Simulation summary

| Formula | Case | Theory | Remark | log10 of the forward rate constant from the adsorbed state (s⁻¹) at 250 °C |
|---|---|---|---|---|
| a-HfO<sub>2</sub> with an OH site density of 6.7 sites/nm² | reaction O-H* + Hf(NMe2)4 → O-Hf(NMe2)3* + HNMe2 (Hf(NMe2)4 = tetrakis(dimethylamido)hafnium) at a full inhibitor layer of phenylphosphonic acid (bound by PhPO3H2 + OH* → PC6H5O3* + H* + H2O; 3.3 per nm²), less one molecule per cell,, 1.19 nm² cell, gas at 10 Pa | transition-state theory on rev-vdW-DF2//r²SCAN+rVV10 | not checked against measurements; one patch of a glass that a learned potential made; with estimated vibrations | 4.3 |